Simulation summary

crystal  space group  system  method  remark  result
GeSiN2O  Cc, #9  (010) surface, 5.6 Å slab  DFT-LDA  doubtful: it includes the strain energy of another functional's geometry  surface energy γ 2.1 J/m2
CaTi4P6O24  R-3  neutral Ti interstitial, 35-atom cell, from the pure elements  DFT (PBEsol)  -  ΔEf -0.1 eV